Simulation summary

r2SCAN run on InGaZnO4 (amorphous), O atom (bonded to 1 Ga and 2 Zn; 3.05 Å from the defect) at interstitial H (charge +1; as a hydroxyl; nearest metals Zn at 2.3 Å, Zn at 2.6 Å, Zn at 2.6 Å, Zn at 2.7 Å and Ga at 2.8 Å) (remark: not checked against measurements; a learned potential made the glass; without the cell's charged background, about 0.2 eV higher per unit of positive charge; with the core hole its sign may differ) finished: initial-state chemical shift of the O 1s binding energy from its mean in the defect-free film = -0.44 eV, change in the atom's initial-state O 1s binding energy on introducing the defect = -0.03 eV